Simulation summary

Compound & Symmetry & Functional & Result \\
\hline
ordered Mg$_{0.4}$Cd$_{0.6}$Se$_{0.2}$Te$_{0.8}$ & I4mm, No. 107 & r2SCAN meta-GGA & calculated density 6.106 g/cc; average nearest-neighbour interatomic distance 2.893 Å; a-axis lattice constant 4.214 Å; lattice parameter c 29.87 Å; average distance from the Mg site to its 6 nearest neighbors 2.983 Å \\
LaAuTe2 & Pnnm & HSE06 hybrid DFT & calculated density 7.013 g/cc; average nearest-neighbour interatomic distance 2.765 Å; a-axis lattice constant 7.110 Å; cell length b 8.059 Å; lattice parameter c 4.885 Å; mean first-shell distance at the Te site 2.608 Å \\